* Cs1 Ir3 Te8 in P1̄: r2SCAN meta-GGA net moment 0.00 μB per atom
* Al6 Ca1 La3 O10 Si6 Th4 in R3m, (0001) facet: r2SCAN meta-GGA surface energy 0.99 J/m²
* Al1 Cr1 Ti1 V1 in F4̄3m: hybrid HSE06, Reuss's bound at 300 K Reuss bulk modulus at 300 K by HSE06 116.1 GPa
* In2 O9 Sc4 in P3̄c1: DD-r²SCANH with spin-orbit coupling excess of the least direct gap over the band gap by DD-r2SCANH 0.00 eV
* Ag2 Br6 Cd4 I18 Mg7 in P312: HSE06 hybrid DFT calculated band gap 3.58 eV
* Po2 Ru1 in Pnnm, (101) facet: r2SCAN meta-GGA surface energy 0.60 J/m²
* Cd1 Mg5 S6 in C2/m, (101̄) facet: r2SCAN meta-GGA ionization potential 5.50 eV
* trifluorosulfonium tetrafluoroborate ((SF₃)(BF₄)) in R3: optB86b-vdW bulk modulus 8 GPa
* chalcopyrite BeCN₂: HSEsol calculated least direct gap 5.08 eV, density 3.42 g/cm³, energy above competing phases 64 meV/atom
* PbSb2O6-type calcium metaantimonate, carriers: electrons: full matrix elements in PBEsol, on HSE06's bands electron mobility from full matrix elements 92 cm²/(V s)
* cubic perovskite strontium metasilicate, temperature: 300: HSE06 hybrid DFT lattice thermal conductivity in its best direction at 300 K by the Boltzmann equation in HSE06 17.32 W/(m K), mean lattice thermal conductivity with one isotope of each element at 300 K by the Boltzmann equation in HSE06 17.44 W/(m K), share of the heat-carrying phonons' scattering that is by four-phonon collisions at 300 K by the Boltzmann equation in HSE06 5.0 %, free path beyond which half of the heat is carried at 300 K by the Boltzmann equation in HSE06 31.5 nm, lattice thermal conductivity along a at 300 K by the Boltzmann equation in HSE06 17.32 W/(m K), lattice thermal conductivity along b at 300 K by the Boltzmann equation in HSE06 17.32 W/(m K)
* CuMgHg2GaTe5 in C2: r2SCAN meta-GGA shear modulus 17 GPa, Young's modulus 46 GPa
* Re3 Ti4 in I4/mmm: DFT (PBEsol) energy of formation -0.34 eV per atom
* TiV2B2N in Pmmn: r2SCAN meta-GGA energy of formation -1.23 eV per atom
* Bi4 O13 Ta18 in P4/mmm: r2SCAN meta-GGA shear modulus 91 GPa, Young's modulus 231 GPa
* Br4 Ca5 Sn1 in I4/m: r2SCAN meta-GGA root-mean-square Fermi velocity 4.64 10⁵ m/s, plasma frequency along a 2.82 eV, plasma frequency along b 2.82 eV, plasma frequency along c 3.36 eV
* Ge1 Si7 Ta4 in P3₂12: r2SCAN meta-GGA energy of formation -0.42 eV per atom
* Ga3 H2 O7 Sc2 in P2/m: HSE06 hybrid DFT calculated band gap 4.29 eV
* B5 P1 S1 in P6₃mc: r2SCAN meta-GGA shear modulus 131 GPa, Young's modulus 305 GPa
* RhIrP in F-43m, spin-orbit: if heavy: the bands' velocities (r²SCAN, with PBEsol's spin-orbit correction) plasma energy in r2SCAN, with any correction for spin-orbit coupling 7.13 eV
* As2 Cd1 Mg1 Zn1 in I4₁/acd, temperature: 300: r²SCAN+rVV10 lattice thermal conductivity in its best direction at 300 K by the Boltzmann equation in r2SCAN 1.09 W/(m K), mean lattice thermal conductivity with one isotope of each element at 300 K by the Boltzmann equation in r2SCAN 1.06 W/(m K), share of the heat-carrying phonons' scattering that is by four-phonon collisions at 300 K by the Boltzmann equation in r2SCAN 10.1 %, free path beyond which half of the heat is carried at 300 K by the Boltzmann equation in r2SCAN 76.3 nm, lattice thermal conductivity along a at 300 K by the Boltzmann equation in r2SCAN 1.09 W/(m K), lattice thermal conductivity along b at 300 K by the Boltzmann equation in r2SCAN 1.09 W/(m K)
* Al1 Be4 Pt1 in R3̄m: r2SCAN meta-GGA plasma energy in r2SCAN 5.02 eV, resistivity at 300 K of a square wire 8 nm wide in r2SCAN 26.6 μΩ cm, phonon-limited resistivity at 77 K by Ziman's formula in r2SCAN 1.02 μΩ cm, Drude lifetime of the electrons at 300 K in r2SCAN 17.2 fs, rise of the phonon-limited resistivity with temperature at 300 K 0.473 % per K, ratio of the highest to the lowest resistivity by direction in r2SCAN 1.25
* Ba1 La3 Lu1 O13 Si3 in P2₁: r2SCAN meta-GGA bulk modulus 126 GPa
* Mg2Al2B6O in R-3m, (01-18) surface: r2SCAN meta-GGA surface energy 2.03 J/m²